r²SCAN with semicore states run on amorphous InGaO_x (In/Ga = 2/1), O atom (bonded to 2 In and 1 Ga at 1.82 to 2.22 Å), defect-free, quenched sample 4 (remark: such values missed their lab check; a learned potential made the glass; the sign means little, as η is near 1) finished: quadrupole coupling C_Q of ¹⁷O = -6.04 MHz
r²SCAN+rVV10 on r²SCAN geometries run on added Rh atom in a-GeS2, charge +2, Fermi level at mid-gap, mean over cells' lowest sites (remark: not checked against measurements; a learned potential made the glass; the guest binds to a flaw of the glass in some cells; an electronic state is unsure; charge or spin leaves the guest in some cells; the glass settled further in some cells) finished: solution energy (against bulk Rh) = 1.44 eV, solution energy (against a free Rh atom) = -4.35 eV
PBEsol ΔSCF on r²SCAN geometries run on TiN(111)/Hf0.5Zr0.5O2/TiN(111) heterostructure with an orthorhombic Hf0.5Zr0.5O2 layer, added F atom (bonded to 1 Zr at 2.15 Å and 3 Ti at 2.18 to 2.22 Å; 1.1 Å outside the electrode's outer plane that the polarization points towards) at F on O's site (1.1 Å outside the electrode's outer plane that the polarization points towards) in a stack (remark: atoms' shifts narrowly missed their lab check; one small model of the interface; includes a wider rearrangement of the stack; atoms move off their sites; the stack's own moments are left out; the oxide's binding energies are probably too high) finished: core-level F 1s binding energy (from the Fermi level, calibrated to one measured line) = 686.80 eV
DFT (r2SCAN) run on amorphous In-Ga-Zn oxide (In:Ga:Zn = 2:1:1), O atom (bonded to 3 In and 1 Ga; 3.28 Å from the defect) at interstitial H (charge -1; as H on metal; nearest metals In at 1.8 Å, In at 2.1 Å, In at 2.8 Å, Ga at 3.1 Å and In at 3.2 Å) (remark: such values missed their lab check; a learned potential made the glass; usually not the lowest form at this charge) finished: quadrupole coupling C_Q of ¹⁷O = 2.49 MHz, field-gradient asymmetry η = 0.24